First-principles data

formula  symmetry  system  theory  result
beta-AgAlO2  -  -  SevenNet-0 (machine-learned potential)  lowest zone-center optical phonon frequency (negative if imaginary) 33.85 cm^-1
In3GaAs4  Pmm2  -  HSE  crystal density 5.485 g cm⁻³; average nearest-neighbor distance 2.556 Å; a-axis length 4.239 Å; unit cell dimension b 8.490 Å; cell length c 6.006 Å; average nearest-neighbor distance around As (CN = 4) 2.600 Å
HfZrGe2O8  I-4m2  -  r²SCAN  cell volume per atom 12 Å3/atom
K2SiGeH6  Pm  -  GGA-PBEsol  bulk modulus B 14 GPa
HfPd6Cd  P4/mmm  -  GGA-PBEsol  cell volume per atom 16 Å3/atom
kesterite-type Cu2ZnGeS4  -  ε_biax = -3% in the (110) plane  HSE  lowest zone-center optical phonon frequency (negative if imaginary) 67.93 cm^-1
Ti5Au  Cmmm  -  GGA-PBEsol  bulk modulus B 135 GPa
ScNbO4  C2/m  -  GGA-PBEsol  Hill shear modulus 51.72 GPa; Hill-averaged Young's modulus 140.4 GPa; Poisson's ratio (Hill) 0.357; polycrystalline P-wave velocity 7.524 km s⁻¹; shear sound speed (polycrystalline) 3.544 km s⁻¹